First-principles data

crystal, space group, functional, volume [Å³ per atom]
monoclinic NaTiF5, No. 15, r2SCAN, 14.5
Ca2NbPt4Ge3, P-4m2, r2SCAN, 18.8
URu2Rh, P4/mmm, r2SCAN, 15.7
Cu8Ga2Si, C2/m, r2SCAN, 12.1
orthorhombic Sr4MgAg3, No. 25, r2SCAN, 33.4
rhombohedral Rb2HCl, No. 166, r2SCAN+rVV10, 30.9
Ag8SeCl6, R-3, r2SCAN, 21.8
orthorhombic LuTiF6, No. 71, r2SCAN+U, 17.3
La3TaN4, Pmn21, r2SCAN, 19.4
tetragonal TaPdZn2, No. 123, r2SCAN, 14.8
monoclinic Cs2Rb2P2O7, No. 12, r2SCAN, 19.1
monoclinic Ca3Pd2Ag4, No. 12, r2SCAN, 22.1